Calculated properties

* free-standing (101) slab of tetragonal (P42/nmc) HfO2 with 5 cation layers, top and bottom surfaces each with 4 additional O bonded as peroxide per 45 Å² in-plane cell, indices in the 3.6 × 3.6 × 5.2 Å basis: PBEsol on r2SCAN+rVV10 geometries (remark: not checked against measurements; the bare film is only metastable; it may have no barrier to the lower form; only metastable) adsorption energy per O atom as peroxide, relative to the bare film and O2 (negative if favorable) 0.463 eV
* unsupported 6-cation-layer (100) slab cleaved from ferroelectric o-Hf0.5Zr0.5O2 (Pca21), 1 HF adsorbed for every 26 Å² of each face, alternately stacked Hf and Zr planes, polar direction parallel to c: HSE06 on r2SCAN+rVV10 geometries (remark: not checked against measurements; the bare film is only metastable) ΔE_ads per HF vs. the bare slab (exothermic if negative) -2.173 eV
* unsupported 6-cation-layer (010) slab cleaved from ferroelectric o-ZrO2 (Pca21), c as polar axis, both surfaces N-substituted, each with 1 × 2 N replacing 1 × 3 O per 27 Å²: r2SCAN on r2SCAN+rVV10 geometries (remark: not checked against measurements; the bare film is only metastable) energy to replace 3 O of the bare film with 2 N, using NH3 and producing H2O (negative if favored) 4.949 eV